Crystal; Space group; System; Theory; Remark; Result
alpha-Al₂O₃; R3̄c; substitutional rhenium impurity at the aluminum site (Re_Al), defect conc. 1E20/cm3, q = +1, 3 unpaired e⁻, directional avg., excl. free-carrier scattering; HSE06 (partly with r2SCAN force constants) + T-matrix and Boltzmann transport; "the same calculation in r2SCAN missed its lab check on dopants that give free carriers; the defect's scattering is probably a little low; leaves out scattering by the defect's spin or reorientation; may not be converged in the phonon mesh"; "phonon heat conductivity at a temperature of 200 K 37.3 W/m-K; phonon heat conductivity at a temperature of 400 K 19.0 W/m-K; phonon heat conductivity at a temperature of 600 K 13.3 W/m-K"
low-density a-InGaZnO₄ (ρ = 5.24 g/cm³); -; "Zn atom (bonded to 4 O; 3.30 Å from the defect) at interstitial H (charge +1; as a hydroxyl; nearest metals Ga at 2.5 Å, Zn at 2.7 Å, In at 2.9 Å, Ga at 3.0 Å and In at 3.0 Å)"; DFT-r2SCAN; "not checked against measurements; a learned potential made the glass; without the cell's charged background, about 0.2 eV higher per unit of positive charge; with the core hole its sign may differ"; "initial-state Zn 1s core-level shift (CLS) from the mean Zn binding energy in the defect-free film 0.11 eV; Zn 1s BE shift (initial state only, same atom, defective minus pristine) 0.14 eV"
an isolated pair of neutral As and Kr atoms; -; lowest electronic state found, head-on collision, by centre-of-mass energy; scalar-relativistic ωB97M-V; not checked against measurements; "distance of closest approach at 1000 eV 0.613 Å; distance of closest approach at 3000 eV 0.4272 Å"
amorphous Ga-Zn oxide (Ga:Zn = 1:1); -; "Zn atom (bonded to 4 O; 3.77 Å from the defect) at an O vacancy (charge +2; the missing O was bonded to 1 Ga and 3 Zn; nearest metals Ga at 2.5 Å, Zn at 2.6 Å, Zn at 2.7 Å, Zn at 2.8 Å and Ga at 3.6 Å)"; DFT-r2SCAN; "such values missed their lab check; a learned potential made the glass; includes a lasting rearrangement of the glass"; "⁶⁷Zn C_Q -31.8 MHz; asymmetry parameter of the nuclear quadrupole interaction 0.44"
methylated amorphous SiO2 (a model of SiOCH), with 2.8 Si-CH3 and 1.4 OH per nm²; -; reaction O-H* + BCl3 → O-BCl2* + HCl, 1.45 nm² cell; optB88-vdW//r2SCAN+rVV10; "not checked against measurements; one patch of a glass that a learned potential made; the slab may have a lower form"; "reaction energy to the adsorbed products, relative to the separated reactants -0.92 eV; ΔE_rxn (separated reactants → separated products) -0.74 eV; by-product desorption energy 0.18 eV"
a free-standing (100) film of 6 cation layers cut from polar orthorhombic (Pca21) HfO2; -; polar axis c, 2×1 cell, bare; r2SCAN+rVV10; "the same calculation in HSE06 missed its lab check; the k-mesh can miss a band edge"; ionisation energy I from bulk E_v (mean of top and bottom faces) 8.04 eV
reaction [Mn(NH₃)₃(H₂O)₃]²⁺ + NH₃ ⇌ [Mn(NH₃)₄(H₂O)₂]²⁺ + H₂O in aqueous solution; -; -; r2SCAN-D4/SMD//B3LYP-D4 with no outer waters; "the same calculation in ωB97M-V/SMD missed its lab check; the method's mean absolute error on like measurements is 8.8 log units"; base-10 logarithm of the binding constant K at 25 °C 2.6
the first transition state in the aqueous cleavage of the Si-Ge bond of Si(OSiH3)2(GeH3)-GeH3 (a cluster model of SiGe under its native oxide) by water; -; "3 further explicit waters, in pure water, direct path with no adduct; at this point: Si-O forms, Si-Ge breaks and H transfer"; ωB97M-V/SMD//B3LYP-D4; -; "Wiberg bond index of the Si–Ge bond to the leaving group 0.10; charge of the central Si in Knizia's intrinsic atomic orbital scheme 1.49 e; leaving Ge atom charge (IAO) -0.38 e; WBI of the forming Si–O bond 0.60"
gas-phase reaction MoOF4 + cyclo[NHSiH2NHSiH2] → MoO(NHSiH2NHSiH2F)F3; -; "second reactant: a molecular model of a silazane ring of two Si; surface modeled: silicon nitride"; ωB97X-D3(BJ); a structure keeps a stray imaginary mode; "activation entropy ΔS‡ at 298 K and 1 bar for the singlet pathway from isolated reactants -178.8 J/(mol K); ΔE_ZPE (singlet TS minus separated reactants) 8.5 kJ/mol"
LuCu2; Imma; r2SCAN structure, axes a < b < c; DFT-r2SCAN; -; "ballistic conductance per unit area across the (001) plane 0.539 ×10¹⁵ S/m²; ballistic conductance per unit area across the (100) plane 0.776 ×10¹⁵ S/m²; ballistic conductance per unit area across the (010) plane 0.536 ×10¹⁵ S/m²; ballistic conductance per unit area across the (110) plane 0.764 ×10¹⁵ S/m²; ballistic conductance per unit area across the (101) plane 0.727 ×10¹⁵ S/m²; ballistic conductance per unit area across the (011) plane 0.541 ×10¹⁵ S/m²"
solid Pr(C5HMe4)3 (C5HMe4 has SMILES Cc1c(C)c(C)[cH-]c1C); -; molecular solid, R3̄, 2 f.u. per primitive cell; r2SCAN-D4//rev-vdW-DF2; "the same calculation in rev-vdW-DF2 missed its lab check on differences between like compounds; melting and decomposition are ignored; this method overstates metal-organics' vapor pressures, on average over tenfold"; "base-10 logarithm of the vapor pressure in Pa at 25 °C -5.4; base-10 logarithm of the vapor pressure in Pa at 200 °C 3.0; base-10 logarithm of the vapor pressure in Pa at 250 °C 4.3; base-10 logarithm of the vapor pressure in Pa at 300 °C 5.4; temperature for a sublimation pressure of 1 Torr 446 K"
lone cobalt adatom on a pseudomorphic Pt monolayer film on Ru(0001); -; -; r2SCAN+rVV10; "this method missed its lab check on metal adatoms; the added element's arrangement is assumed"; E_ad, free-atom reference (negative for exothermic adsorption) -3.590 eV
polar orthorhombic (Pca21) HfO2 with Al on 6.25% of the cation sites and compensating vacancies on 1.56% of the O sites; -; clamped to the polar phase's (001) plane at -2% biaxial strain, in its own lowest orientation, one quasi-random Hf30Al2O63 cell; HSE06 on r2SCAN+rVV10 geometries; not checked against measurements; calculated band-gap energy (counting any defect levels) 5.37 eV
the second transition state in the aqueous cleavage of the P-O bond of PO(OH)2-OSi(OH)3 (a cluster model of phosphosilicate glass) by acid hydrolysis with H3O⁺; -; "3 further explicit waters, etchant at 1 mol/L, associative path; at this point: P-O breaks and 2 H transfers"; ωB97M-V/SMD//B3LYP-D4; -; "Wiberg bond index of the P–O bond to the leaving group 0.33; charge of the central P in Knizia's intrinsic atomic orbital scheme 2.25 e; leaving O atom charge (IAO) -0.96 e"
NTi₂; P4₂/mnm; fluorine trapped by the nitrogen vacancy, N vacancy creation plus F insertion beside 6 Ti, chemical potentials set by F₂ gas and pure nitrogen; r2SCAN+rVV10 on rescaled r2SCAN geometries; not checked against measurements; "heat of solution without zero-point correction 0.96 eV; dissolution energy with r2SCAN zero-point correction 1.00 eV"
otherwise Cl-covered Si(001)-2×1 with rebonded SB steps; -; reaction CH3* + H* → CH4(g) (recombinative desorption) at two neighbouring rebonded atoms at a step's foot (Si-CH3 and Ge-H), 4.73 nm² cell; transition-state theory on r2SCAN+rVV10; this method missed its lab check on barriers; "log10(k/s⁻¹) at 400 °C -5.8; log10(k/s⁻¹) at 600 °C -1.4; log10(k/s⁻¹) at 800 °C 1.4; log10(k/s⁻¹) at 1000 °C 3.3"
formation of RhH₂Cl₃ from RhCl₃ and H₂ by gas-phase oxidative addition; -; -; ωB97X-D3(BJ); "a species has a lower, rearranged form; the bond is only partly broken in the product"; "H···H separation in the product (cleaved bond) 1.00 Å; residual Mayer bond order of the cleaved H-H bond in the product 0.37; interatomic distance R(Rh-H) of the newly created bond in the product 1.56 Å; Mayer bond order between the newly bonded Rh and H atoms in the product 0.57; Hirshfeld charge of the rhodium atom in the product 0.50 e"
zirconium-alloyed rutile TiO₂ containing 1 Zr in place of Ti per 8 formula units; -; (110) film at +2% biaxial strain, space group Cm, the ideal rutile cell's axes a ≤ b; r2SCAN+rVV10; "not checked against measurements; functionals disagree on how polar it is; for one orientation of the dopants; its symmetry isn't settled; undoped rutile TiO2 comes out much too soft; includes local shifts around the defects"; "average polar displacement of Ti along a 0.004 Å; mean polar off-centring of titanium along the b axis 0.004 Å; average c-axis polar displacement of titanium atoms 0.001 Å"
WF6 adsorbed on hydroxylated monoclinic ZrO2(-111), with 4.5 bridging OH per nm²; -; coverage 0.75 per nm², intact; RPA@PBEsol//r2SCAN+rVV10; "not checked against measurements; a bond of the surface opens"; binding energy to the surface (negative if bound) -2.62 eV
WOI₂(ads) → WOI(ads) + I(ads) on Si-terminated tetragonal WSi₂(112); -; -; r2SCAN+rVV10//rev-vdW-DF2; "this method puts whole depositions too far uphill; the surface itself rearranges"; ΔE of reaction with adsorbates at infinite separation -0.73 eV
amorphous Si₃N₄ with 4.3×10¹⁴ cm⁻² NH₂ and 4.3×10¹⁴ cm⁻² NH; -; "reaction N-H* + Hf(MeCp)2Me(OMe) → N-Hf(MeCp)2(OMe)* + CH4 (Hf(MeCp)2Me(OMe) = methoxo(methyl)bis(methylcyclopentadienyl)hafnium) at a full inhibitor layer of butanal (bound by butanal → C4H8O*; 0.9 per nm²), 1.16 nm² supercell"; r2SCAN+rVV10; "one patch of a glass that a learned potential made; the slab has a lower form"; "d(H–C) of the reacting pair at the TS 1.38 Å; d(Hf–N) of the reacting pair at the TS 2.33 Å; d(N–H) of the reacting pair at the TS 1.29 Å; d(Hf–C) of the reacting pair at the TS 2.66 Å"
initially bare Si(100), with buckled dimers (p(2×2)), then modified (added HF: 3.4 per nm²); -; recoil ejection of SiF from the surface, kick along the outward normal to the group SiF as a whole, which has 3 Si-Si bonds to the surface and whose Si lies 1.51 Å below the highest atom, 1.18 nm² cell at 0 K, one trajectory after a recoil of 8.667 eV; r2SCAN molecular dynamics; -; "normal kinetic energy of SiF at 8.8 fs 7.69 eV; normal kinetic energy of SiF at 19.3 fs 5.38 eV; normal kinetic energy of SiF at 29.8 fs 3.65 eV; normal kinetic energy of SiF at 44.8 fs 2.62 eV; normal kinetic energy of SiF at 61.3 fs 2.06 eV; normal kinetic energy of SiF at 79.3 fs 1.52 eV"
an interstitial O2 molecule in amorphous In-Ga-Zn oxide (In:Ga:Zn = 2:1:1); -; charge -2, as a peroxide ion, with O bonded to In at 2.11 Å, In at 2.18 Å, and O bonded to Zn at 2.05 Å, In at 2.14 Å; DFT-r2SCAN; a learned potential made the glass; "distance between the two bonded oxygen atoms 1.490 Å; highest harmonic frequency from a partial Hessian of the defect atoms only 868 cm⁻¹; mean atoms-in-molecules (AIM) charge of that oxygen -0.72 e"
gaseous RhCl2Br⁻; -; anion of: bromodichlororhodium; ωB97M-V//ωB97X-D3(BJ); a ground state's spin is unsure; lowest-energy spin multiplicity 4